Simulation summary

HSE06 (partly with r2SCAN force constants) + T-matrix and Boltzmann transport run on ZnInGaO4 [R3m], N on O's site, ordered model, (3 Ga + 1 Zn)-coordinated O site, charge -1, no free-carrier scattering, 1e20 defects/cm³, 300 K, relaxation-time approximation (remark: the same calculation in r2SCAN missed its lab check on dopants that give free carriers; the defect's scattering is probably a little low; the real, disordered material conducts heat much less well) finished: Λph at 50% cumulative κph = 150 nm